{"formula": "monoclinic tantalum oxyphosphate", "sg": "Cc", "xc": "r²SCAN", "second-order elastic constant C44 [GPa]": 31.8, "second-order elastic constant C55 [GPa]": 120, "second-order elastic constant C66 [GPa]": 66.1, "second-order elastic constant C15 [GPa]": -75.0, "second-order elastic constant C25 [GPa]": -1.3, "second-order elastic constant C35 [GPa]": 12.1}
{"formula": "orthorhombic B3VW", "sg": "Cmcm", "xc": "r²SCAN", "second-order elastic constant C44 [GPa]": 259, "second-order elastic constant C55 [GPa]": 245, "second-order elastic constant C66 [GPa]": 234}
{"formula": "BaLaPt2Zn2", "sg": "P-3m1", "xc": "r²SCAN", "second-order elastic constant C11 [GPa]": 102, "second-order elastic constant C12 [GPa]": 84.4, "second-order elastic constant C13 [GPa]": 49.3, "second-order elastic constant C33 [GPa]": 72.8, "second-order elastic constant C44 [GPa]": 17.4, "second-order elastic constant C14 [GPa]": 1.7}
{"formula": "orthorhombic B3Mo3Ni", "sg": "Cmcm", "xc": "r²SCAN", "second-order elastic constant C44 [GPa]": 199, "second-order elastic constant C55 [GPa]": 226, "second-order elastic constant C66 [GPa]": 232}
{"formula": "orthorhombic BHf4N2", "sg": "Cmcm", "xc": "r²SCAN", "second-order elastic constant C11 [GPa]": 383, "second-order elastic constant C12 [GPa]": 136, "second-order elastic constant C13 [GPa]": 131, "second-order elastic constant C22 [GPa]": 376, "second-order elastic constant C23 [GPa]": 144, "second-order elastic constant C33 [GPa]": 393}
{"formula": "monoclinic PdS4Se2V2", "sg": "C2/m", "xc": "r2SCAN+rVV10", "second-order elastic constant C46 [GPa]": -2.1}
{"formula": "orthorhombic Ge2PdPt", "sg": "Pmn2_1", "xc": "r²SCAN", "second-order elastic constant C11 [GPa]": 191, "second-order elastic constant C12 [GPa]": 127, "second-order elastic constant C13 [GPa]": 121, "second-order elastic constant C22 [GPa]": 218, "second-order elastic constant C23 [GPa]": 110, "second-order elastic constant C33 [GPa]": 207}
{"formula": "C9H10AgNO2", "sg": "P21", "xc": "r2SCAN+rVV10", "second-order elastic constant C46 [GPa]": -2.0}